DFT-r2SCAN run on cesium-intercalated graphite (C₈Cs) (space group P6₂22) finished: reflectance (450 nm) = 4 %, reflectance (550 nm) = 37 %, reflectance (633 nm) = 52 %, reflectance (650 nm) = 53 %
DFT-r2SCAN run on tetragonal AsLaPRh₂ (space group P4/nmm) finished: reflectance (450 nm) = 42 %, reflectance (550 nm) = 42 %, reflectance (633 nm) = 52 %, reflectance (650 nm) = 52 %
DFT-r2SCAN run on tetragonal AgPt₂Sr₅ (space group I4/mcm) finished: reflectance (450 nm) = 39 %, reflectance (550 nm) = 54 %, reflectance (633 nm) = 59 %, reflectance (650 nm) = 60 %
r²SCAN+rVV10 run on hexagonal BrRh₂Sr₂ (space group P6₃/mmc) finished: reflectance (450 nm) = 44 %, reflectance (550 nm) = 41 %, reflectance (633 nm) = 39 %, reflectance (650 nm) = 38 %